Compound, Case, Theory, Remark, Result
rhombohedral dibismuth tritelluride, Ni substitutional on Bi (Ni_Bi), r2SCAN+rVV10, -, "r_min(Ni–Te), charge state q = +1 2.62 angstrom; Ni displacement from the ideal lattice site, charge state +1 0.39 angstrom; r_min(Ni–Te), charge state q = 0 2.62 angstrom; Ni displacement from the ideal lattice site, charge state 0 0.28 angstrom; r_min(Ni–Te), charge state q = -1 2.73 angstrom; Ni displacement from the ideal lattice site, charge state -1 0.19 angstrom"
cubic diamond (carbon), "substitutional Mg dopant neighboring a substitutional S dopant (Mg_C–S_C), charge +1, spin 1/2, about C3v symmetry, nucleus: C with 4 C at 1.50 to 1.55 Å, 2.4 Å from the atom with the most spin, mean of 3 alike", r2SCAN on HSE06 geometries, in a test radical the isotropic part was over 25% off the all-electron value, isotropic ¹³C hyperfine coupling constant 5.82 MHz; axial component b of the carbon-13 hyperfine tensor (A∥ = a + 2b) 1.62 MHz
individual Co adatom on Ir(111) in the presence of 0.25 ML of coadsorbed Cl, -, RPBE, not checked against measurements; it has partly or wholly broken a bond of the surface; the added element's arrangement is assumed, lowest-barrier direction's hop activation energy 0.292 eV
"(100) surface of silicon, initially bare with p(2×2) buckled dimers, after addition of 10.2 chlorine atoms per square nanometer", "one impact of a neutral 25 eV Kr atom, incident along the normal, aimed at a point 0.1 Å from the highest Si atom, on a line that passes 1.85 Å from Cl 1.0 Å above the top and 0.10 Å from Si at the top, slab at 0 K, depths below the host's highest atom, negative above it", r2SCAN molecular dynamics, "one trajectory, not a mean", distance from the projectile to the nearest atom at 77.1 fs 2.28 angstrom; distance from the projectile to the nearest atom at 119.1 fs 3.28 angstrom; distance from the projectile to the nearest atom at 245.1 fs 3.49 angstrom; distance from the projectile to the nearest atom at 371.1 fs 3.17 angstrom; distance from the projectile to the nearest atom at 497.1 fs 3.86 angstrom; distance from the projectile to the nearest atom at 623.1 fs 4.21 angstrom
gas-phase silylation Ni(tmeda)Cl2 + SiH2Cl2 → Ni(SiHCl2)(tmeda)Cl + HCl, tmeda: tetramethylethylenediamine, r2SCAN-D4//ωB97X-D3(BJ), not checked against measurements; spin-contaminated, "Δ‡H at 298 K (singlet PES, referenced to separated reactants) 80.8 kJ mol⁻¹"
β-Si3N4(0001) with respective NH2 and NH surface densities of 6.0 and 6.0 nm⁻², "reaction N-InMe2* + N2H4 → N-InMe(NHNH2)* + CH4 (co-reactant's ligand exchange; following N-H* + InMe3 → N-InMe2* + CH4; the grafted In is bonded to one N and two NH2 of the surface), 1.50 nm² cell", HSE06-D3(BJ)//r2SCAN+rVV10 with a ωB97M-V cluster correction, not checked against measurements; includes a rearrangement of the surface; other bonds change too, reactant Ead (negative for exothermic adsorption) -0.66 eV
intermediate of the gas-phase reaction Mo(N(CH3)2)4 + cyclo[NHSiH2NHSiH2] → Mo(NHSiH2NHSiH2N(CH3)2)(N(CH3)2)3, "singlet, with both the old and the new bonds; second reactant: a molecular model of a silazane ring of two Si; surface modeled: silicon nitride", ωB97X-D3(BJ), -, Mo-N bond length (bond that breaks during the reaction) 2.22 angstrom; bond order (Mayer) of the Mo–N bond broken on going from reactants to products 0.44; Si-N bond length (bond that breaks during the reaction) 2.00 angstrom; bond order (Mayer) of the Si–N bond broken on going from reactants to products 0.63; Mo–N separation for the bond created by the reaction 2.23 angstrom; Mayer bond index of the Mo-N bond that the reaction creates 0.46
grain-boundary diffusion of Ga along the (11-21)[1-100] symmetric tilt boundary of hcp Ru, -, RPBE, the same calculation in r2SCAN missed its lab check, "E(substitutional Ga) − E(most stable Ga state there) 0.00 eV; relative energy of the substitutional Ga–vacancy pair on Ru sites, referenced to the most stable Ga state there 1.60 eV"